[r2SCAN-D4/SMD//B3LYP-D4 with 12 explicit outer waters] aqueous-phase deprotonation step [Ni(CH2N5)2(H2O)4] → [Ni(CH2N5)2(OH)(H2O)3]⁻ + H⁺, ligand, in any protonation state: 5-aminotetrazolate (remark: the same calculation in ωB97M-V/SMD missed its lab check; the method's mean absolute error on like measurements is 2.6 log units; a species may have a lower form): dissociation constant (pKa, 25 °C) = 8.5